Crystal	System	Functional	Remark	Dopant or impurity segregation energy, bulk Mo substitutional site as zero (negative if trapped) [eV]
Ge at the Σ7 [-111] symmetric tilt boundary with a (321) boundary plane in bcc Mo	Mo substitutional site, 2.0 Å off the boundary plane, 1 solute/0.93 nm²	r2SCAN meta-GGA	this method missed its lab check	-0.33